* Mo4V (C2/m): rMS-RPBEl average DOS within approximately ±0.2 eV of the Fermi level 0.517 states/eV per atom